Simulation summary

According to GLLB-SC, trigonal PtK2C2 (P-3m1) has an electron band mass of 0.36 m0. According to PBEsol+U, tetragonal Re2AuNaO8 (I-4) has an electron band mass of 0.71 m0. According to WC, rhombohedral SnHfZn2O6 (R3) has an electron band mass of 0.28 m0. According to PBE+D3(BJ), Mo4S3Se4Te (Cm) (remark: doubtful) has an electron band mass of 0.58 m0. According to PBE+D4, orthorhombic AlGaMgO4 (Imma) (-2.4% uniaxial strain along [100]) has an electron band mass of 0.33 m0. According to MS2, hexagonal Ge3Si3N8 (P-6) (+0.5% biaxial strain in the (0001) plane) has an electron band mass of 0.33 m0. At the PBE+D3(BJ) level, monoclinic VNb2TaO10 (Pm) (-1.5% uniaxial strain along [100]) (remark: doubtful) shows an electron band mass of 1.56 m0. At the GFN1-xTB (tight binding) level, WMoS4 (P-6m2) (-1.2% biaxial strain in the (0001) plane) (remark: doubtful: it relaxed to a cell whose proportions differ from the given one's by over 8%) shows an electron band mass of 0.93 m0. At the r²SCAN+D3(BJ) level, trigonal In4Se3S (P-3m1) (P-3m1 order with 17% unlike pairs) shows an electron band mass of 0.14 m0. According to PBEsol, orthorhombic HgCd4S5 (Imm2) (+1% biaxial strain in the (001) plane) has an electron band mass of 0.08 m0. According to PBE+D3, InGa2Al3N6 (Cm) (-1.2% biaxial strain in the (010) plane) has an electron band mass of 0.24 m0. At the PBE level, LaScO3 (R-3c) (at 4 GPa) shows an electron band mass of 1.12 m0.